With r2SCAN meta-GGA, we obtain for Nb3Ir5 (space group Amm2) an E_form of -0.58 eV/atom.

With PET-OMat-S (machine-learned potential), we obtain for Ti3NiCu8 (space group P-3m1) a bulk modulus K of 128 GPa.

Calculations on CuCd2AlS4 (space group I-4) with r2SCAN+D4 yield a lowest Γ-point phonon frequency excluding acoustic modes (imaginary reported as negative) of 61.50 1/cm, an orientationally averaged electronic relative permittivity ε_r,∞ of 5.901 and a polarization-averaged long-wavelength refractive index of 2.429.

With HSE06 hybrid DFT, we obtain for kesterite-type copper zinc tin sulfide (+3% strain along the [001] axis, no transverse cell relaxation) a calculated min. direct gap of 1.384 eV, an energy difference ΔE with respect to the unstrained lattice of 5.396 meV atom⁻¹ and a σ (uniaxial, tension positive) of 2.817 GPa.

With GW (G₀W₀@PBEsol), we obtain for ordered MgS0.5Te0.5 (space group I-42d) (under 1 GPa pressure) a calculated bandgap of 3.83 eV.

With PBEsol+SOC, we obtain for Li2Cu (space group I4/mmm) (on the lattice of Ag2Cu) a N(E) within ~0.2 eV of E_F of 0.405 states/eV per atom and a Fermi velocity averaged over the Fermi surface of 6.485 10⁵ m/s.

With HSE06 hybrid DFT, we obtain for Cd2GaBiO6 (space group R3) (on the lattice of Cd2AlBiO6) a calculated min. direct gap of 1.837 eV.

With HSE06 hybrid DFT, we obtain for VW2 (space group C2/m) (remark: without LO-TO splitting) a highest Γ-point phonon frequency of 306 1/cm.

Calculations on ordered MgSe0.5Te0.5 (space group R3m) with HSE12 yield a calculated bandgap of 2.88 eV.

With r2SCAN meta-GGA, we obtain for ZrHf2Mo (space group P4/mmm) (keeping the ZrTi2Mo lattice) a mean nearest-neighbor separation of 2.811 Å and a mean bond length between the Hf site and its 13 nearest neighbours of 2.996 Å.

With MACE-MPA-0+D3(BJ) (machine-learned potential), we obtain for CaN2Cl2 (space group C2/m) (biaxially strained by +0.8% in the (001) plane) a lowest Γ-point phonon frequency excluding acoustic modes (imaginary reported as negative) of 47.69 1/cm.

With rVV10, we obtain for WVS2Se2 (space group P3m1) a bulk modulus K of 52 GPa.

Calculations on BaAs2B2O7 (space group R32) with DFT (PBEsol) (remark: without LO-TO splitting) yield a highest Γ-point phonon frequency of 1180 1/cm.

With MACE-MPA-0+D3(BJ) (machine-learned potential), we obtain for ordered Cd0.8Hg0.2Se (space group R3m) (under 4 GPa pressure) (remark: without LO-TO splitting) a highest Γ-point phonon frequency of 211 1/cm.

Calculations on Fe2Rh6Al3Ga (space group I4mm) with DFT (PBEsol) yield a calculated bandgap of 0.00 eV.

Calculations on NbIrTiAl (space group F-43m) with HSE06 hybrid DFT (remark: not the ground state; without LO-TO splitting) yield a highest Γ-point phonon frequency of 318 1/cm.

With HSEsol, we obtain for BaSbAs (space group Amm2) (at 1.5 GPa) (remark: doubtful) a N(E) within ~0.2 eV of E_F of 0.235 states/eV per atom.

With BEEF-vdW, we obtain for Ti5Rh (space group P4/mmm) a calculated bandgap of 0.00 eV.

Calculations on S (sulphur) (space group P3_221) (+0.75% [0001] uniaxial strain) with DSH yield a calculated min. direct gap of 4.275 eV.

Calculations on Cs2CdSnI6 (space group Fm-3m) with MS2 yield a calculated bandgap of 0.67 eV.

Calculations on Zr2Al (space group Amm2) with HSE06 hybrid DFT yield a N(E) within ~0.4 eV of E_F of 0.516 states/eV per atom.

With HSEsol, we obtain for ordered W0.375Mo0.625 (space group Fmmm) a calculated bandgap of 0.00 eV.

Calculations on HgPb3Se3Te (space group R3m) with r2SCAN meta-GGA yield a volume per atom of 32.4 Å³ per atom.

Calculations on CaLaAuCu (space group F-43m) with r2SCAN meta-GGA yield an elastic stiffness constant C44 of 23.74 GPa, a Voigt-Reuss-Hill Poisson ratio ν_VRH of 0.327, a longitudinal sound velocity v_l (polycrystalline) of 3.470 km/s, a shear sound speed (polycrystalline) of 1.760 km/s and a Debye temperature from elastic wave velocities of 202.9 K.